Ga2Se2Te in I41md, -4.5% biaxial strain in the (110) plane by r2SCAN (remark: without LO-TO splitting) → top optical phonon 292 cm⁻¹
SbSO in I4/mmm by HSE06 (remark: without LO-TO splitting) → top optical phonon 540 cm⁻¹